Calculated properties

According to r²SCAN+D4, LuIr2Te4I3 (P-1) has a heat of formation of -0.8 eV per atom.
According to r2SCAN meta-GGA, MnCo2Ga5 (P42/mmc) has a heat of formation of 0.1 eV per atom.
According to r2SCAN meta-GGA, LiFeSiO4 (Imma) has a heat of formation of -2.3 eV per atom.
According to DFT (PBE), cubic CsCaBr3 has a heat of formation of -2.0 eV per atom.